Simulation summary

formula & symmetry & case & theory & remark & formation enthalpy [eV] \\
\hline
Heusler Ni2ZnGe & - & neutral Ni_Zn, 32-atom cell, μ_i = μ_i(pure element) & PET-OMat-S (machine-learned potential) & - & 0.08 \\
Li2Si & R-3m, #166 & neutral V_Li (13-fold site), in the silicon-rich limit, using a cell of 24 atoms & SevenNet-l3i5 (machine-learned potential) & - & 0.95 \\
EuB6 (europium hexaboride) & Pm-3m, #221 & neutral V_Eu, in the boron-rich limit, using a cell of 28 atoms & revTPSS & doubtful: it includes the strain energy of another functional's geometry & 1.77 \\
CsRbZrCl6 & F-43m & neutral Li interstitial, 36-atom cell, from the pure elements & PET-OMat-S (machine-learned potential) & - & -1.04 \\
Ta5MoN6 & P-31m, #162 & neutral Mo_Ta (site 2 of 3), 36-atom cell, μ_i = μ_i(pure element) & PET-OMat-S (machine-learned potential) & - & 0.84 \\
In2O3 (indium oxide) & R3m, #160 & neutral V_O (site 3 of 3), in the oxygen-rich limit, using a cell of 35 atoms & MACE-MPA-0+D3(BJ) (machine-learned potential) & - & 3.27 \\
HfZrCN & R3m, #160 & neutral V_Zr, 28-atom cell, μ_i = μ_i(pure element) & revPBE & doubtful: it includes the strain energy of another functional's geometry & 5.04 \\
Hf2TiCN2 & P3m1, #156 & neutral V_Hf (next to 6 N), 24-atom cell, μ_i = μ_i(pure element) & DFT (r2SCAN) & - & 2.98 \\
Hf2CoCu & P4/mmm & neutral Cu vacancy, 32-atom cell, from the pure elements & PET-OMat-S (machine-learned potential) & - & 0.85 \\
Ga2Al2SnO8 & C2/m, #12 & neutral V_Al, 39-atom cell, μ_i = μ_i(pure element) & DFT-PBEsol & - & 12.50 \\
Ba2CoWO6 & Fm-3m & neutral Co interstitial, 30-atom cell, from the pure elements & DFT-PBEsol & doubtful & 4.16 \\
ordered AlAs0.5Sb0.5 & R3m, #160 & neutral Sb_Al (next to 3 As and 1 Sb), 28-atom cell, μ_i = μ_i(pure element) & SevenNet-0+D3(BJ) (machine-learned potential) & - & 1.29 \\
Li2Mg & Cmcm & neutral Li-on-Mg antisite, 36-atom cell, Li-rich & DFT-PBE & - & -0.03 \\
KPt2Se3 & R-3m & neutral K vacancy, 24-atom cell, from the pure elements & LAK & doubtful: it includes the strain energy of another functional's geometry & 3.09 \\
Sn2Ge3Se3Te2 & Cm & neutral Te-on-Sn antisite (6-fold site), 30-atom cell, from the pure elements & DFT-PBEsol & - & 1.62 \\
BiSb3Se2Te4 & P1 & neutral Bi-on-Sb antisite (site 2 of 3), 30-atom cell, from the pure elements & DFT (LDA) & - & -0.20 \\